Simulation summary

According to r2SCAN, with a core hole, LaGaSb₂ in C222₁ (element: Sb) has a mean Sb 3d5/2 binding energy with a core hole of 527.04 eV and a range of the Sb 3d5/2 binding energies over the sites of 0.54 eV.